DFT results

Cu4SnGeS6 [P1], 2 + 2 superlattice / r2SCAN (remark: doubtful: it includes the strain energy of another functional's geometry) / enthalpy of formation: -0.43 eV atom⁻¹